Crystal  Method  Remark  0 K thermochemical threshold energy [eV]
gas-phase dissociative electron attachment e⁻ + GaHMe → GaH⁻ + CH3  CCSD(T)//ωB97X-D3(BJ)  not checked against measurements  1.31